Calculated properties

HSE06 hybrid DFT run on tetragonal GeO2 (P42/mnm), interstitial titanium diffusion, rutile, charge state +2 (remark: At the highest saddle the closed shell isn't the lowest electronic state) finished: migration barrier (along [0 0 1]) = 2.24 eV